DFT results

Mg(O2)2 [I4/mmm] was studied in r2SCAN+rVV10, where its E_f equals -0.9 eV atom⁻¹.
Within r²SCAN, SrPt2Ge2 [I4/mmm] is found to have an E_f of -0.8 eV atom⁻¹.
UNpO2F4 [Pmc2_1] was studied in r2SCAN+rVV10, where its E_f equals -3.9 eV atom⁻¹.
Ti2Pt [I4/mcm] was studied in r²SCAN, where its E_f equals -0.7 eV atom⁻¹.
CsNbBr3 [P6_3/mmc] was studied in r2SCAN+rVV10, where its E_f equals -1.4 eV atom⁻¹.
LiFe2CrO4 [C2] was studied in r2SCAN+U, where its E_f equals -1.9 eV atom⁻¹.
Cs2HfI6 [Fm-3m] was studied in HSE06, where its E_f equals -1.4 eV atom⁻¹.
Li2BaAs2 [I4/mmm] was studied in r2SCAN+rVV10, where its E_f equals -1.0 eV atom⁻¹.